Simulation summary

DFT-r2SCAN predicts that TiTaPdCu (P4mm, No. 99) has an average interband contribution to Im(ε) in the 800–2500 nm range of 25. DFT-r2SCAN gives Ba₆PtAu₂Zn (R3, No. 146) an electron occupation of the 3d subshell per zinc atom of 10 and a barycentre of the filled part of the Zn 3d band referenced to the Fermi energy of -7.48 eV. DFT-HSE06 predicts that KIrCl2F4 (P42/mcm) has a calculated band gap of 1.54 eV. DFT-r2SCAN gives ScNi₄In (F4̄3m, No. 216) a K0 of 164 GPa.